[r2SCAN+rVV10] a single Na adatom on bare anatase TiO2(101) (remark: this method missed its lab check on barriers): E_a for hopping along the fast-diffusion direction = 0.614 eV, second-lowest directional hopping barrier for surface diffusion = 1.035 eV
[DFT-r2SCAN] α-Al2O3 in R-3c, Pt at the Al position (Pt_Al), net spin 1 μB at charge 0 and 2 μB at charge -1 (remark: such values missed their lab check): PL band width W(0 K) for electron capture by the 0 state = 0.76 eV, emission bandwidth at 0 K for hole capture by a center of charge -1 = 0.65 eV
[DFT-PBEsol] low-cristobalite SiO2(101) (single-silanol coverage: 4.9 nm⁻²), band of the Si-O stretch of O bonded to Hf and Si (mixed with the Hf-O stretch of O bonded to Hf and Si; one mode per cell) at the reacting site before the step O-Hf(OMe)3* + H2S → O-Hf(OMe)2(SH)* + MeOH (earlier: Hf(OMe)4 monomer binds at O-H and loses OMe as MeOH), 1.6 nm² cell (remark: not checked against measurements; rough, from few k-points): integrated IR absorption intensity per cell, summed over both in-plane polarisations = 180 km/mol
[rev-vdW-DF2] MoO2I adsorbed on Mo/Si-terminated tetragonal MoSi2(110) (remark: this method missed its lab check): adsorption energy, with more negative values meaning stronger binding = -4.93 eV, formation energy referenced to solid Mo and gas-phase HI, H2O and H2 = -3.17 eV
[PBEsol ΔSCF on r2SCAN+rVV10 geometries] clean Mo(110), C atom (bonded to H, 2 C and Ni) of intact adsorbed NiCp2, coverage 0.89 per nm² (remark: its lab check passed, but had no case like this; partly dissociated, with a bond stretched by over 18%; at best metastable, as a reacted form is lower): BE(C 1s) relative to the Fermi edge with single-line experimental calibration = 284.24 eV
[DD-PBE0 on HSE06 geometries] diamond cubic Si in Fd-3m, Sb–Se complex (Sb_Si–Se_Si), charge 0, spin 1/2, about C3v symmetry, nucleus: Si with 3 Si at 2.33 to 2.34 Å and 1 Se at 2.42 Å, with the most spin, mean of 3 alike (remark: probably depends on the cell's size; the isotropic part lacks core polarization): isotropic part of the ²⁹Si hyperfine tensor = -17.2 MHz, ²⁹Si anisotropic hyperfine parameter b (with A∥ = a + 2b) = -10.4 MHz
[LAK on r2SCAN geometries] a-GaZnO (Ga:Zn = 1:1), O atom (bonded to 2 Ga and 1 Zn; 3.32 Å from the defect) at an O vacancy holding two H (charge 0; as two H on metals; the missing O was bonded to 1 Ga and 2 Zn; nearest metals Ga at 1.8 Å, Zn at 2.0 Å, Zn at 2.1 Å, Zn at 2.8 Å and Zn at 3.7 Å) (remark: such values missed their lab check; a learned potential made the glass): oxygen-17 quadrupolar coupling C_Q = -4.20 MHz
[DD-r2SCAN] monoclinic ZrO2, As at the O position (As_O), on the O site with 4 Zr neighbours at a mean 2.21 Å, net spin 0 μB at charge +3 and 1 μB at charge +2, in a metastable form at charge +2 (remark: it has rearranged away from the named sites; one charge is never the lowest (negative U)): E(3+/2+) - E_VBM = 4.82 eV, E_CBM - E(3+/2+) = 1.19 eV
[DFT-r2SCAN] β-Ga2O3 in C2/m, N on O's site next to interstitial Ga, in its lowest form at each charge (remark: its two charges lie on unlike sites or axes; one charge would lose its carrier to a band; not checked against measurements): E(2+/0) - E_VBM = 3.21 eV, pressure derivative of the (+2/0) level position above the valence-band maximum = 16 meV/GPa, pressure coefficient of the (+2/0) transition level relative to the conduction band, as depth below the CBM = 30 meV/GPa
[DFT-HSE06] hafnium zirconium oxide HfZrO4 in Pc, Ta–vacancy complex (Ta_Hf–v_Zr), an ordered alloy, in its lowest form at each charge (remark: not checked against measurements): lowest principal value of the force dipole tensor at defect charge q = -1, Fermi level at the top of the valence band (positive when it dilates the crystal) = -6.2 eV, intermediate principal value of the force dipole tensor (elastic dipole, positive for dilation of the crystal) in the -1 charge state, E_F at the valence band top = 0.3 eV, most positive principal value of the elastic dipole tensor for charge state -1, Fermi level pinned at the VBM (positive for an expansive defect) = 11.8 eV
[B3LYP-D4/C-PCM] intermediate in the aqueous cleavage of the Si-Si bond of Si(SiH3)F2-SiH3 (a cluster model of silicon) by OH⁻, 4 further explicit waters, etchant at 1 mol/L, associative path; at this point: adduct: interatomic distance r(Si-Si) for the bond to the departing group = 2.360 Å, Si–O distance to the incoming group = 1.690 Å, angle between the newly bound group and the leaving group at the reaction center = 119 deg
[LAK on r2SCAN geometries] low-density a-InGaZnO4 model with ρ = 4.75 g·cm⁻³, O atom (bonded to 2 In and 2 Zn; to 2 In and 1 Zn without the defect; 3.04 Å from the defect) at two interstitial H from a split H2 (charge 0; as one H on metal and a hydroxyl; the metals nearest to either H are Zn at 1.6 Å, Ga at 2.5 Å, Zn at 2.5 Å, Ga at 3.2 Å and In at 3.7 Å) (remark: such values missed their lab check; a learned potential made the glass; the sign means little, as η is near 1): oxygen-17 quadrupolar coupling C_Q = -2.10 MHz
[r2SCAN+rVV10] BCl3 on clean 4H-SiC(11-20), coverage 0.93 per nm², intact (remark: at best metastable, as a reacted form is lower in r2SCAN+rVV10): length of the shortest adsorbate-to-surface Cl-Si bond = 2.22 Å, length of the shortest adsorbate-to-surface B-C bond = 1.59 Å, largest adsorption-induced change in B-Cl bond length = 0.270 Å
[transition-state theory on RPBE//r2SCAN+rVV10] diamond (110) face with all other surface sites capped by H atoms, reaction BH3(g) → BH2* + H* (dissociative adsorption) at two bonded surface atoms (bare C and bare C), 1.07 nm² cell (remark: r2SCAN+rVV10 missed its lab check on barriers): log10(k/s⁻¹) from the adsorbed state at 700 °C = 11.8, log10(k/s⁻¹) from the adsorbed state at 900 °C = 12.0, log10(k/s⁻¹) from the adsorbed state at 1100 °C = 12.1
[DFT-HSE06] tetragonal GeO2, As–N complex (As_Ge–N_O), charge +1, spin 1/2, about Cs symmetry, nucleus: O with 3 Ge at 1.87 to 1.91 Å, 2.69 Å from the atom with the most spin, mean of 2 alike: oxygen-17 hyperfine interaction tensor eigenvalue closest to zero = -1.68 MHz, intermediate-magnitude principal value of the ¹⁷O hyperfine tensor = -1.97 MHz, ¹⁷O principal hyperfine coupling constant (largest in magnitude) = -12.2 MHz, core contribution to the ¹⁷O Fermi contact term = 2.42 MHz
[HSE06 on r2SCAN geometries] amorphous indium gallium zinc oxide with an atomic ratio of In:Ga:Zn = 2:1:3, Zn atom (bonded to 5 O; 3.04 Å from the defect) at interstitial H (charge -1; as H on metal; nearest metals Zn at 1.7 Å, Zn at 1.7 Å, Zn at 2.6 Å, Zn at 2.7 Å and Zn at 3.0 Å) (remark: such values missed their lab check; a learned potential made the glass; usually not the lowest form at this charge; includes a lasting rearrangement of the glass): ⁶⁷Zn NMR quadrupolar coupling parameter C_Q = -11.1 MHz
[r2SCAN + harmonic transition-state theory] In dangling-bond defect (two In–P back bonds, one In–O) in the interfacial region of Al2O3 on In-terminated InP(001), 0.4 Å into the InP from interface 2, the lower cation-terminated (001) face of InP against Al2O3, total charge 0, reaction: In-H + H2O → In-OH + H2 (remark: one path at one site in one model; an end point may not be fully relaxed; the path dips below its start; only H's modes are counted; no tunnelling; not checked against measurements): deuterium kinetic isotope effect (k_H/k_D) on the forward rate constant at 125 °C = 2.7, deuterium kinetic isotope effect (k_H/k_D) on the forward rate constant at 400 °C = 1.9
[PBEsol + harmonic transition-state theory on rescaled r2SCAN geometries and vibrations] NiSi2 in Fm-3m, N migration by the interstitial mechanism, under 1 bar each of NH3 and H2, as if the solution stayed dilute and no compound formed (remark: not checked against measurements): common logarithm of the permeability coefficient in atoms per metre per second at 100 °C = -10.5, common logarithm of the permeability coefficient in atoms per metre per second at 400 °C = 5.3, common logarithm of the permeability coefficient in atoms per metre per second at 800 °C = 12.6
[PBE0-D3(BJ)/SMD//B3LYP-D4] H2PO4⁻-mediated aqueous-phase cleavage of the Si-O bond at Si(OH)2-O in the ring Si(OH)2O(SiH2O)4, standing for SiO2, 3 further explicit waters, etchant at 1 mol/L, associative path (remark: this method missed its lab check; the change with temperature is unreliable): decadic logarithm of the Eyring–Polanyi rate per bond in s⁻¹ at 80 °C with etchant at 1 mol dm⁻³ = 3.7, decadic logarithm of the Eyring–Polanyi rate per bond in s⁻¹ at 160 °C with etchant at 1 mol dm⁻³ = 3.4
[r2SCAN + one-dimensional multiphonon theory with HSE06 coupling] β-Si3N4 in P63/m, O–vacancy complex (O_N–v_N), on the N site with 3 Si neighbours at a mean 1.73 Å and the N site with 3 Si neighbours at a mean 1.74 Å, net spin 1 μB at charge +1 and 0 μB at charge 0 (remark: one charge is never the lowest (negative U); from an extrapolated curve; depends on where the coupling is taken; such values missed their lab check badly, and real capture can be far faster): direct multiphonon hole capture cross-section at 300 K, charge state 0 = 6.4e-17 cm²
[B3LYP-D4/C-PCM] first reaction intermediate for OH⁻(aq) cleaving the Si-Si bond of Si(OH)3-SiH(SiH3)2 (a silicon cluster model), 3 further explicit waters, etchant at 1 mol/L, associative path; at this point: adduct: interatomic distance r(Si-Si) for the bond to the departing group = 2.371 Å
[DFT-HSE06] baddeleyite-type HfO2, Os at the Hf position (Os_Hf), charge -3, spin 1/2, about C1 symmetry, nucleus: O with 1 Os at 2.01 Å and 3 Hf at 2.07 to 2.22 Å, 2.01 Å from the atom with the most spin (remark: this charge is never the stable one): oxygen-17 hyperfine interaction tensor eigenvalue closest to zero = 6.57 MHz, intermediate-magnitude principal value of the ¹⁷O hyperfine tensor = 8.70 MHz, ¹⁷O principal hyperfine coupling constant (largest in magnitude) = -14.3 MHz, core contribution to the ¹⁷O Fermi contact term = 4.68 MHz
[ωB97M-V/C-PCM//B3LYP-D4] aqueous cleavage of the Si-Si bond of Si(OH)3-SiH2CH3 (a cluster model of carbon-doped silicon) by HF, 3 further explicit waters, etchant at 1 mol/L, associative path (remark: this method missed its lab check; the change with temperature is unreliable): decadic logarithm of the Eyring–Polanyi rate per bond in s⁻¹ at 80 °C with etchant at 1 mol dm⁻³ = -5.1
[r2SCAN + Landauer transport] bcc W Σ13(431)[-111] symmetric tilt GB with C solute, interstitial, 3.91 solute atoms per nm² (remark: this method missed its lab check on pure metals' clean boundaries; the solute changed the boundary's structure; the functionals differ widely on the added resistance; may not be converged): ΔRA relative to the clean boundary = 0.030 fΩ m², area-specific resistance = 1.52 fΩ m², mean electron reflection probability = 55.5 %, conductance per area from the Landauer formula = 0.3660 ×10¹⁵ S/m²
[DFT-r2SCAN] amorphous indium gallium zinc oxide with an atomic ratio of In:Ga:Zn = 4:1:1, O atom (bonded to 4 In; 3.97 Å from the defect) at interstitial H (charge +1; as a hydroxyl; nearest metals Ga at 2.6 Å, In at 2.6 Å, In at 2.8 Å, In at 3.0 Å and In at 3.3 Å) (remark: such values missed their lab check; a learned potential made the glass; the structure isn't a minimum in HSE06; includes a lasting rearrangement of the glass): oxygen-17 quadrupolar coupling C_Q = 2.28 MHz, quadrupolar asymmetry parameter η_Q = 0.69
[ωB97M-V/SMD//B3LYP-D4 with no outer waters] aqueous species Co(C3H4N2)2(H2O)4³⁺, octahedral, singlet, ligand bound by 2 ring N, protonated at ring N ×2; ligand, in any protonation state: pyrazole: orbital energy of the HOMO = -10.265 eV, LUMO energy (may be a diffuse state) = -1.289 eV, continuum-model energy of solvation = -1741.4 kJ/mol, μ (center-of-mass origin) = 14.75 D
[DFT-HSE06] interstitial C near the interface of Al2O3 on 4H-SiC(0001), 0.6 Å into the amorphous Al2O3 from interface 2, the C face, (000-1), of 4H-SiC against Al2O3, bonded to 1 C + 1 O at charge +2, bonded to 1 Al + 1 C + 1 O at charge -4 (remark: one site in one model; a metastable level; includes a wider rearrangement of the stack; not converged with the cell's size; this method missed its lab check): trap energy E_T − E_V for the -3/-4 transition, with respect to the a-Al2O3 valence band = 3.88 eV, E_c − E(-3/-4), amorphous Al2O3 = 1.56 eV
[RPBE on r2SCAN+rVV10 geometries] short-circuited V/PbZr0.5Ti0.5O3/V heterostructure (tetragonal P4mm film, all layers (001)-oriented), 17 cation planes thick, ending in PbO, ordered alloy, bcc V strained to fit the film, single domain (remark: the same calculation in HSE06 missed its lab check; the electrode is strained by up to 5.3%; an interface reacted): electron barrier Φ_e at the interface with negative bound polarization charge = 0.78 eV, electron SBH at the interface on the head side of the polarization vector = 0.42 eV, hole injection barrier at the electrode from which the polarization points away = 1.71 eV, hole barrier height for polarization directed toward the interface = 2.07 eV
[B2GP-PLYP-D3(BJ)//ωB97X-D3(BJ)] the gas-phase dissociative electron attachment e⁻ + BMe2(SiMe3) → BMe(SiMe3) + CH3⁻ (remark: not checked against measurements): thermochemical threshold at 0 K = 4.20 eV
[ωB97M-V/SMD//B3LYP-D4 with no outer waters] aqueous conversion of [Hf(C4H3O6)(H2O)5]⁺ (dodecahedral, singlet, ligand bound by 1 alcohol O and 2 carboxyl O, protonated at alcohol O) to [Hf(C4H4O6)(OH)(H2O)4]⁺ (pentagonal bipyramidal, singlet, ligand bound by 1 alcohol O and 1 carboxyl O, protonated at alcohol O and carboxyl O), balanced by liquid water; ligand, in any protonation state: L-tartrate (remark: not checked against measurements): standard free energy change ΔG° at 25 °C = 6.1 kJ/mol
[DFT-HSE06] extra H₂O molecule, whole or dissociated into two OH groups, in amorphous Ga-Zn oxide (Ga:Zn = 2:1), at a site beside a void where it rests at charge 0 as a whole molecule, with O bonded to Zn at 2.05 Å, Fermi level at the conduction band minimum, against water vapour (remark: a learned potential made the glass; not checked against measurements, and a related check on crystals missed; without dispersion; one site in one model): E_f (q = 0) = -0.62 eV
[DFT-r2SCAN] In2O3 in the amorphous state, In atom (bonded to 6 O; 2.85 Å from the defect) at interstitial H (charge -1; as a hydroxyl; nearest metals In at 2.5 Å, In at 2.7 Å, In at 2.8 Å, In at 2.9 Å and In at 2.9 Å) (remark: such values missed their lab check, which had only other elements; a learned potential made the glass; it may ionize in a larger cell; metals trap two of the electrons, and in HSE06 such forms are almost never as stable as charge +1; includes a lasting rearrangement of the glass; the sign means little, as η is near 1): ¹¹⁵In quadrupolar coupling constant C_Q = 89 MHz, quadrupolar asymmetry parameter η_Q = 0.97